Calculated properties

Compound & Space group & Method & Remark & Highest Γ-point phonon frequency [cm^-1] \\
\hline
Al1 Cu1 Rh2 & Fm-3m, No. 225 & PBEsol & without LO-TO splitting & 308 \\
As3 Sb1 Sn2 Zn2 & C2, No. 5 & MACE-MPA-0 (machine-learned potential) & without LO-TO splitting & 226 \\